Calculated properties

r2SCAN+SOC predicts that Pd3Hg (I4/mmm) (on the lattice of Pd3In) has a density of states within about 0.2 eV of the Fermi level of 0.837 states/eV per atom and a mean Fermi velocity of 2.237 10⁵ m/s.
GGA-PBEsol predicts that L12 Ni$_{3}$Cr has a density of states within about 0.2 eV of the Fermi level of 1.113 states/eV per atom, a mean Fermi velocity of 2.197 10⁵ m/s, a spin polarisation near the Fermi level of 77.86 % and a largest spin moment on one atom of 2.022 μB.
GGA-PBEsol predicts that PdY$_{2}$Ge (Amm2, orthorhombic) has a density of states within about 0.2 eV of the Fermi level of 0.532 states/eV per atom, a mean Fermi velocity of 3.271 10⁵ m/s, a shear modulus (Hill average) of 38.19 GPa, a Young's modulus (Hill average) of 100.1 GPa, a Poisson's ratio (Hill average) of 0.310 and a longitudinal speed of sound in a polycrystal of 4.550 km/s.
PBEsol+D3(BJ) predicts that Ga$_{2}$In$_{2}$N$_{3}$Sb (Amm2, orthorhombic) (remark: doubtful) has a density of states within about 0.2 eV of the Fermi level of 0.159 states/eV per atom.
PBEsol+SOC predicts that WTaN (P31m, trigonal) has a density of states within about 0.2 eV of the Fermi level of 0.468 states/eV per atom.
MGGAC gives Ga$_{2}$CuIr$_{2}$MnTi$_{2}$ (P$\bar{4}$m2, tetragonal) a density of states within about 0.2 eV of the Fermi level of 0.291 states/eV per atom.
vdW-DF-C09 predicts that HfZrCTe (P-6m2) has a density of states within about 0.2 eV of the Fermi level of 0.229 states/eV per atom.
SCAN gives BaAgBi (P-6m2) a density of states within about 0.2 eV of the Fermi level of 0.061 states/eV per atom.
optB88-vdW predicts that PdRuYSi$_{2}$ (I$\bar{4}$m2, tetragonal) has a density of states within about 0.2 eV of the Fermi level of 0.484 states/eV per atom.
r²SCAN predicts that Nb5Ir (Cmmm) has a density of states within about 0.2 eV of the Fermi level of 0.544 states/eV per atom.
GGA-PBEsol predicts that NiK$_{2}$Sr$_{2}$O$_{2}$S$_{2}$ (I4/mmm, tetragonal) has a density of states within about 0.2 eV of the Fermi level of 0.399 states/eV per atom, a spin polarisation near the Fermi level of -67.29 %, a shear modulus (Hill average) of 28.69 GPa, a Young's modulus (Hill average) of 74.01 GPa, an elastic constant C11 of 93.76 GPa and an elastic constant C12 of 63.76 GPa.
HSE gives Mg2PtAg (P4/mmm) a density of states within about 0.2 eV of the Fermi level of 0.285 states/eV per atom and a mean Fermi velocity of 10.17 10⁵ m/s.
r²SCAN gives Rh3Ag2Sb (P-3m1) (+1.2% biaxial strain in the (0001) plane) a density of states within about 0.2 eV of the Fermi level of 0.847 states/eV per atom, an energy relative to the unstrained cell of 4.565 meV/atom and a mean in-plane stress, positive in tension of 3.777 GPa.
HSE predicts that CuPtBa (P$\bar{6}$m2, hexagonal) has a density of states within about 0.2 eV of the Fermi level of 0.287 states/eV per atom and a mean Fermi velocity of 8.159 10⁵ m/s.
WC predicts that SnAgTa$_{6}$ (Pm$\bar{3}$, cubic) (remark: doubtful: the average over energy may be far from the value at the Fermi level itself, and can even change the other way) has a density of states within about 0.2 eV of the Fermi level of 1.458 states/eV per atom.
HSE gives CuNiIr (P3m1, trigonal) a density of states within about 0.2 eV of the Fermi level of 0.363 states/eV per atom, a spin polarisation near the Fermi level of -13.81 % and a largest spin moment on one atom of 1.200 μB.
HSE12s gives Ga$_{2}$Ti$_{6}$As (P$\bar{6}$2m, hexagonal) a density of states within about 0.2 eV of the Fermi level of 0.561 states/eV per atom.
AM05 gives VZrP (P$\bar{6}$2m, hexagonal) a density of states within about 0.2 eV of the Fermi level of 0.886 states/eV per atom, a spin polarisation near the Fermi level of -18.48 % and a largest spin moment on one atom of 0.758 μB.
r²SCAN gives CuZr$_{4}$Mg (P4/mmm, tetragonal) a density of states within about 0.2 eV of the Fermi level of 0.717 states/eV per atom, a Drude plasma energy (mean over directions) of 2.847 eV, a Drude plasma energy (in the basal plane) of 3.216 eV, a Drude plasma energy (along c) of 1.905 eV, a resistivity times mean free path, ρλ (mean over directions) of 21.82 10⁻¹⁶ Ω m² and a resistivity times mean free path, ρλ (in the basal plane) of 17.12 10⁻¹⁶ Ω m².
r²SCAN predicts that MgSnZn2Te4 (C2/m) has a density of states within about 0.2 eV of the Fermi level of 0.131 states/eV per atom.
HSEsol gives La$_{2}$Cu$_{2}$GeZn (P$\bar{6}$m2, hexagonal) a density of states within about 0.2 eV of the Fermi level of 0.721 states/eV per atom.
LAK gives NbWCr2 (Fm-3m) a density of states within about 0.2 eV of the Fermi level of 0.606 states/eV per atom and a mean Fermi velocity of 5.004 10⁵ m/s.
HSE predicts that HfNaS$_{2}$ (R$\bar{3}$m, rhombohedral) has a density of states within about 0.2 eV of the Fermi level of 0.279 states/eV per atom, a mean Fermi velocity of 7.183 10⁵ m/s, a shear modulus (Hill average) of 41.82 GPa, a Young's modulus (Hill average) of 103.7 GPa, an elastic constant C11 of 144.4 GPa and an elastic constant C12 of 37.56 GPa.
rVV10 predicts that MoNbSSe$_{3}$ (P3m1, trigonal) has a density of states within about 0.2 eV of the Fermi level of 0.496 states/eV per atom.
HISS+SOC gives CaLu2SbN (P4/mmm) (on the lattice of CaLa2SbN) a density of states within about 0.2 eV of the Fermi level of 0.764 states/eV per atom.
LDA (VWN) gives ordered RuGa$_{0.5}$Al$_{0.5}$ (Fm$\bar{3}$m, cubic) a density of states within about 0.2 eV of the Fermi level of 0.833 states/eV per atom and a mean Fermi velocity of 5.032 10⁵ m/s.
GGA-PBEsol gives L12 Rh$_{3}$Nb (under biaxial strain of -1.5% in the (110) plane) a density of states within about 0.2 eV of the Fermi level of 0.536 states/eV per atom, a mean Fermi velocity of 5.436 10⁵ m/s, an energy relative to the unstrained cell of 12.11 meV/atom and a mean in-plane stress, positive in tension of -9.313 GPa.
r²SCAN gives Ta2MoB4 (Immm) a density of states within about 0.2 eV of the Fermi level of 0.326 states/eV per atom.
mBEEF predicts that Sn$_{2}$Au (C2/m, monoclinic) (remark: doubtful: it relaxed to a cell whose proportions differ from the given one's by over 8%) has a density of states within about 0.2 eV of the Fermi level of 0.410 states/eV per atom.
WC predicts that Ru$_{3}$Mo$_{2}$ (I4/mmm, tetragonal) has a density of states within about 0.2 eV of the Fermi level of 1.226 states/eV per atom.
optPBE-vdW gives Pb$_{2}$FeNaO$_{6}$ (R3, rhombohedral) a density of states within about 0.2 eV of the Fermi level of 0.483 states/eV per atom, a spin polarisation near the Fermi level of -40.38 % and a largest spin moment on one atom of 1.651 μB.
r²SCAN predicts that Sn$_{3}$Si$_{6}$C (Imm2, orthorhombic) has a density of states within about 0.2 eV of the Fermi level of 0.121 states/eV per atom, a shear modulus (Hill average) of 47.78 GPa, a Young's modulus (Hill average) of 120.0 GPa, a Poisson's ratio (Hill average) of 0.256, a Vickers hardness (empirical estimate) of 7.215 GPa and a longitudinal speed of sound in a polycrystal of 5.964 km/s.